[r²SCAN] MgO4W (#88): minimum optical phonon frequency ω_min at the Γ point (imaginary modes negative) = 75.87 cm⁻¹
[BEEF-vdW] Fe6InSi (#166): computed energy band gap = 0.00 eV
[DFT-LDA] Cu2In2Pd (#166): heat of formation = -0.14 eV/atom
[r²SCAN] Ge2Ni (#139): computed energy band gap = 0.00 eV